[r2SCAN] YZrPb [P4/nmm]: density of states within about 0.4 eV of the Fermi level = 0.696 states/eV per atom
[HSE06] In4GeS3 [No. 139], -1% axial strain in the [100] direction: density of states within about 0.2 eV of the Fermi level = 0.227 states/eV per atom, energy relative to the unstrained cell = 0.740 meV/atom, uniaxial stress, positive in tension = -0.968 GPa
[r2SCAN] In5P4Sb [No. 119], -2% equibiaxial strain in (001): volume = 27.0 Å³ per atom
[r2SCAN] Pd2CuSn [P4/mmm]: resistivity at 300 K = 10.7 μΩ cm
[r2SCAN+rVV10] SiSSe [Ima2], +2% biaxial strain in the (010) plane (remark: doubtful: it relaxed to a cell whose proportions differ from the given one's by over 8%): theoretical smallest direct gap = 2.764 eV
[r2SCAN+SOC] AgLi2LaP2 [P-3m1], -3% uniaxial strain along [0001]: volume = 17.9 Å³ per atom
[r2SCAN] Zr2B [No. 160]: density of states within about 0.2 eV of the Fermi level = 0.651 states/eV per atom, Drude plasma energy (mean over directions) = 3.303 eV, Drude plasma energy (in the basal plane) = 3.826 eV, Drude plasma energy (along c) = 1.856 eV, resistivity times mean free path, ρλ (mean over directions) = 17.06 10⁻¹⁶ Ω m², resistivity times mean free path, ρλ (in the basal plane) = 13.16 10⁻¹⁶ Ω m²
[r2SCAN+SOC] NbTaCN [No. 186]: energy of formation = -0.95 eV per atom
[r2SCAN] Nb2GaInMg4N8 [No. 6]: mean distance from the Nb site to its 4 nearest neighbours = 1.952 Å
[r2SCAN] ZrInTe [No. 129]: resistivity times mean free path, ρλ (along c) = 669.3 10⁻¹⁶ Ω m²
[PBEsol] NiFe3Hf8 [No. 89]: density of states within about 0.4 eV of the Fermi level = 1.009 states/eV per atom, shear modulus (Hill average) = 38.44 GPa, Young's modulus (Hill average) = 105.9 GPa, elastic constant C11 = 199.5 GPa, elastic constant C12 = 166.8 GPa, elastic constant C13 = 85.29 GPa
[HSE06] BiCa4Au4Sb3 [No. 215]: bulk modulus = 61 GPa
[PBEsol] Hg3ZnS2Te2 [Amm2]: volume = 28.0 Å³ per atom
[r2SCAN] Al3In2P4Sb [No. 160], +2% equibiaxial strain in (11-20): lowest optical phonon at the zone centre (negative if imaginary) = 44.13 cm⁻¹
[vdW-DF-C09] Sr2Ca4TeSe5 [C2], +1.12% shear strain between [100] and [010]: theoretical smallest direct gap = 2.629 eV
[r2SCAN] Mg4Se3Te [Cm], -1% uniaxial strain along [010] (remark: without LO-TO splitting): top optical phonon = 311 cm⁻¹
[HSE06] In4BAs5 [No. 160], constrained to the Ga4BAs5 lattice: theoretical band gap = 0.00 eV
[PBEsol] In3Mg [No. 69]: volume = 23.9 Å³ per atom
[r2SCAN] LN-type zinc metatitanate, -3% equibiaxial strain in (0001): static permittivity = 27.5 [observed: unstrained ZnTiO3 (ilmenite, R-3): static permittivity = 19 (ceramic, microwave, 10 GHz)]
[r2SCAN] AlAgTaTi [No. 47], constrained to the TiTaRuAl lattice: density of states within about 0.2 eV of the Fermi level = 0.887 states/eV per atom, mean Fermi velocity = 4.218 10⁵ m/s, Drude plasma energy (mean over directions) = 5.849 eV, resistivity times mean free path, ρλ (mean over directions) = 7.101 10⁻¹⁶ Ω m²
[PBEsol] Cd5S3Te2 [No. 119], -0.75% axial strain in the [001] direction: energy relative to the unstrained cell = 0.112 meV/atom, uniaxial stress, positive in tension = -0.169 GPa
[r2SCAN] BaHN [Pnma]: mean electron mass = 0.48 electron masses
[r2SCAN] molybdenum mononitride [No. 194], at p = 1.5 GPa: resistivity at 300 K = 17.9 μΩ cm
[PBEsol] VTiC2 [No. 160]: energy of formation = -0.53 eV per atom
[SevenNet-0+D3(BJ) (machine-learned potential)] Al2BaB2O7 [No. 155]: volume = 15.1 Å³ per atom
[r2SCAN] Ir5Ta [No. 12]: volume = 14.7 Å³ per atom
[MACE-MPA-0 (machine-learned potential)] Mo3NbTa [No. 160]: lowest optical phonon at the zone centre (negative if imaginary) = 159.6 cm⁻¹
[r2SCAN] chalcopyrite copper aluminum sulfide: lowest optical phonon at the zone centre (negative if imaginary) = 83.15 cm⁻¹, mean lattice thermal conductivity at 300 K = 6.703 W/(m K), lattice thermal conductivity across the c axis at 300 K = 6.851 W/(m K), lattice thermal conductivity along the c axis at 300 K = 6.406 W/(m K), mean lattice thermal conductivity at 300 K with a single isotope of each element = 6.727 W/(m K)
[r2SCAN] Ga2CuAuO4 [No. 187]: volume = 11.5 Å³ per atom
[PBEsol] Sn4Ga2Pt2SrBa [No. 38]: volume = 24.1 Å³ per atom
[r2SCAN] IrRbTe2 [No. 194]: theoretical band gap = 1.08 eV
[WC] SnAu [No. 187], constrained to the AuAl lattice: density of states within about 0.2 eV of the Fermi level = 0.420 states/eV per atom